Al(N(CH3)2)Cp adsorbed on Al/Co-terminated CoAl(110) / rev-vdW-DF2 / shortest bond from adsorbate Al to surface Co 2.39 Å / shortest bond from adsorbate Al to surface Al 2.55 Å / shortest bond from adsorbate C to surface Co 2.07 Å / shortest bond from adsorbate C to surface Al 2.29 Å / Al-N bond length within the adsorbate 1.81 Å / C-N bond length within the adsorbate 1.45 Å
Al(NMe2)3 adsorbed on bare Co(0001), coverage 0.68 per nm², intact / r2SCAN+rVV10 / shortest bond from adsorbate Al to surface Co 2.58 Å / shortest bond from adsorbate N to surface Co 2.10 Å / largest change in Al-N bond length on adsorption 0.130 Å / largest change in C-N bond length on adsorption 0.025 Å